DFT results

Sr2YAgS4 (P2/m, #10) was studied in DFT (r2SCAN), where its electron effective mass m* equals 0.51 mₑ.

Within r2SCAN+U, Ra3TiTa2O9 (P-1) is found to have an electron effective mass m* of 0.71 mₑ.

BiSbO3 (C2/c, #15) was studied in DFT (r2SCAN), where its electron effective mass m* equals 1.10 mₑ.

BaSr2F8 (Cm, #8) was studied in DFT (r2SCAN), where its electron effective mass m* equals 46.00 mₑ.

Within r2SCAN+rVV10, C14H9Cl2NO (P2_1, #4) is found to have an electron effective mass m* of 4.80 mₑ.

Within r2SCAN+rVV10, C10H8Cl2N2S2Si (P-1, #2) is found to have an electron effective mass m* of 4.00 mₑ.

Sr2HfO4 (I4_1/acd, #142) was studied in DFT (r2SCAN), where its electron effective mass m* equals 0.43 mₑ.

Within r2SCAN+rVV10, C7H6ClN3 (P2_1/c, #14) is found to have an electron effective mass m* of 2.80 mₑ.

Within DFT (r2SCAN), Li2Dy2HfS6 (C2/m, #12) is found to have an electron effective mass m* of 0.57 mₑ.

Within r2SCAN+U, Li3V5O8 (C2/m, #12) is found to have an electron effective mass m* of 0.76 mₑ.

Within r2SCAN+U, Cr3(P2O7)2 (P-1, #2) is found to have an electron effective mass m* of 6.60 mₑ.

KBeVTe3 (P21/m) was studied in r2SCAN+rVV10, where its electron effective mass m* equals 2.80 mₑ.

Within DFT (r2SCAN), γ0-lithium magnesium orthosilicate is found to have an electron effective mass m* of 0.52 mₑ.

Within r2SCAN+rVV10, Np2O3Cl4 (P-1, #2) is found to have an electron effective mass m* of 4.80 mₑ.

Within r2SCAN+U, Fr2NaCeI6 (Fm-3m) is found to have an electron effective mass m* of 44.00 mₑ.

CsYZnTe2Se (Cmcm, #63) was studied in r2SCAN+rVV10, where its electron effective mass m* equals 0.53 mₑ.

Ba(AsF6)2 (P-1) was studied in r2SCAN+rVV10, where its electron effective mass m* equals 0.92 mₑ.

BaRuF6 (P-1, #2) was studied in DFT (r2SCAN), where its electron effective mass m* equals 7.00 mₑ.

Within DFT (r2SCAN), CdO (P63/mmc) is found to have an electron effective mass m* of 0.12 mₑ. Experimentally, CdO (Fm-3m) has an electron mass of 0.2 m_e (300 K).

Within r2SCAN+rVV10, CsTbS2 (P6_3/mmc, #194) is found to have an electron effective mass m* of 0.50 mₑ.

Within r2SCAN+U+rVV10, Zn2MnI6 (C2/m) is found to have an electron effective mass m* of 0.46 mₑ.

Within r2SCAN+U, Ba2DyUO6 (I4/m, #87) is found to have an electron effective mass m* of 3.30 mₑ.

Within r2SCAN+rVV10, C18H12F4I2N2 (P-1, #2) is found to have an electron effective mass m* of 2.20 mₑ.

Within r2SCAN+U, Ca2MnAl2Si3O13 (P21/m) is found to have an electron effective mass m* of 26.00 mₑ.

BiCuS2 (Pnma) was studied in r2SCAN+rVV10, where its electron effective mass m* equals 0.59 mₑ.

KBN2H6 (P21) was studied in r2SCAN+rVV10, where its electron effective mass m* equals 1.30 mₑ.

Cs2MnV2O6Br2 (Cmm2, #35) was studied in r2SCAN+U, where its electron effective mass m* equals 20.00 mₑ.

C11H19N4O4P (P-1, #2) was studied in r2SCAN+rVV10, where its electron effective mass m* equals 25.00 mₑ.

RaNi2F6 (P-31m) was studied in r2SCAN+U, where its electron effective mass m* equals 24.00 mₑ.

Al2BiAs (I-42d, #122) was studied in r2SCAN+rVV10, where its electron effective mass m* equals 0.23 mₑ.

NaC2O3N2H3 (P21/m) was studied in DFT (r2SCAN), where its electron effective mass m* equals 5.30 mₑ.

Nd6N3S4Br (Pnma) was studied in DFT (r2SCAN), where its electron effective mass m* equals 2.00 mₑ.